Simulation summary

## P4/nmm WO3(001) on I-4 Cu2ZnSnS4(100)
r2SCAN+rVV10 with HSE06 band edges results
band offset VBM(film) − VBM(substrate): -1.65 eV
band offset CBM(film) − CBM(substrate): -1.32 eV

## P42/mnm IrO2(100) on Pmn21 Ag3PS4(100)
r2SCAN+rVV10 results
remark: this method failed a lab check: work of separation
separation work: 1.57 J/m^2